Compound & Space group & Case & Functional & Atomic volume [Å³ per atom] \\
\hline
CdSiN₂ & R3m & - & DFT-PBEsol & 12.1 \\
LiPtF₆ & R-3 & +1% axial strain in the [0001] direction & MACE-MPA-0 (machine-learned potential) & 13.8 \\